DFT results

| Compound | Symmetry | Case | Theory | Result |
|---|---|---|---|---|
| GaAl35As36 | No. 164 | - | r2SCAN meta-GGA | shear modulus μ 42 GPa; E 110 GPa |
| Ti6N5 | No. 12 | (101) slab | r2SCAN meta-GGA | E_surf 1.68 J/m² |